DFT results

DFT-PBEsol predicts that monoclinic AsP₂Sr [Cm, #8] has a density of states within about 0.4 eV of the Fermi level of 0.101 states/eV per atom and an energy of mixing from SrP3 and SrAs3 in the C2/m structure of 18.82 meV/atom.
DFT-HSE06 predicts that the point defect v_{La}⁰ in tetragonal AgAl₄Au₃La₂ [P4̄m2, #115] (30-atom supercell, elemental reference states) (remark: doubtful: it includes the strain energy of another functional's geometry) has a formation energy of 4.3 eV.
DFT-HSE06 predicts that the point defect v_{Ni}⁰ (site 7 of 7) in triclinic Cr₂Ni₁₃ [P1̄, #2] (30-atom simulation cell, Ni-rich chemical potentials) (remark: doubtful: it includes the strain energy of another functional's geometry) has a formation energy of -9.7 eV.
DFT (LDA) predicts that tetragonal CrPPd₅ [P4/mmm, #123] has a density of states within about 0.4 eV of the Fermi level of 0.704 states/eV per atom, a spin polarisation near the Fermi level of 71.98 % and a largest spin moment on one atom of 3.266 μB.
DFT-HSE06 gives the point defect Hg_{In} (site 1 of 3) in orthorhombic In₈La₂Rh [Cmmm, #65] (on 1 of 24 sublattice sites) a substitution energy of 0.1 eV.
DFT-PBEsol predicts that a (100)-oriented monoclinic CaF₆Ti surface [C2/m, #12] (film thickness 8.2 Å) has an ionization potential of 9.5 eV.
DFT-r2SCAN predicts that the (11-20) surface of InAl2NAs2 [P3m1] (7.7 Å film) has an electron affinity of 4.3 eV.
DFT-HSE06 predicts that the point defect Si_{Ga} (site 1 of 3) in orthorhombic As₂Ga₅InP₄ [C222, #21] (on 1 of 10 sublattice sites) has a calculated widest gap near the Fermi level of 1.435 eV and a calculated gap between filled and empty levels of 0.000 eV.
r2SCAN+rVV10 predicts that orthorhombic O₃TiZn [Cmc2₁, #36] has a volume of 10 Å³/atom.
revTPSS predicts that the point defect Ge_{Si} in orthorhombic K₂P₂Si [Ibam, #72] (on 1 of 6 sublattice sites) (remark: doubtful: it includes the strain energy of another functional's geometry) has a substitution energy of 0.5 eV.
SOGGA gives the point defect Pb_{Ga} in tetragonal Ga₄TaZn₂ [I4/mmm, #139] (on 1 of 16 sublattice sites) a density of states within about 0.4 eV of the Fermi level of 0.382 states/eV per atom.
DFT-r2SCAN gives orthorhombic CuPSe [Pnma, #62] a lattice constant a of 11.52 Å, a lattice constant b of 3.722 Å and a lattice constant c of 5.413 Å.
r2SCAN+rVV10+SOC gives triclinic ordered Cu₂ZnSiTe₀.₅Se₃.₅ [P1, #1] (dopants close together) (remark: doubtful: it includes the strain energy of another functional's geometry) an interaction energy of the pair (negative for attraction) of 0.134 eV.
HISS gives orthorhombic Hf₃IrMn₃Ti [Pmmm, #47] a volume of 16 Å³/atom.
PET-MAD-S 1.6 (machine-learned potential) gives the point defect S_{Te} (next to 4 Hg) in monoclinic ordered Hg₀.₇₅Zn₀.₂₅Se₀.₅Te₀.₅ [Pm, #6] (on 1 of 8 sublattice sites) a substitution energy of -0.3 eV.
PBEsol+DMFT gives a (110)-oriented monoclinic Ta₂Te₄Ti surface [C2/m, #12] (film thickness 3.5 Å) a calculated band gap of 0.0 eV.